Computed values

r2SCAN+U gives Gd₂Ge₂WSiO₁₂ (P312) a ρ_calc of 6.77 g/cc.
DFT-r2SCAN gives Li₃Be₂F₇ (R3̄) a ρ_calc of 2.09 g/cc, an E_hull (compound itself excluded from the hull) of 44 meV atom⁻¹ and an atomization energy per atom of 4.85 eV/atom.
DFT-PBE predicts that LiPdGa2 (Fm-3m) has a ρ_calc of 7.09 g/cc, an E_hull (compound itself excluded from the hull) of -32 meV atom⁻¹, an atomization energy per atom of 3.16 eV/atom and a D(E_F) of 0.27 per eV per atom.
DFT-r2SCAN predicts that CsNaNi₂H₆ (P6₃/mmc) has a ρ_calc of 4.14 g/cc, an E_hull (compound itself excluded from the hull) of 155 meV atom⁻¹, an atomization energy per atom of 2.59 eV/atom and a D(E_F) of 0.01 per eV per atom.